Li2TlGaSe4 (Fmm2) | HSE06 (remark: doubtful: it includes the strain energy of another functional's geometry) | energy per atom referenced to the I-4 atomic arrangement 13.33 meV/atom
Ni1 Ta7 (I4/mmm, #139) | r2SCAN | unit-cell edge length a 4.561 Å | lattice parameter c 13.21 Å | density 16.02 g/cm^3 | mean distance to the closest neighbouring atom 2.795 Å
Ca2 O8 Ti1 Y3 (Cm, #8) | TM | density of states within about 0.4 eV of the Fermi energy 0.130 states/eV per atom
As4 Ga2 In3 Sb1 (Cm, #8) | PBEsol+D3 | volume per atom 27.1 Å³ per atom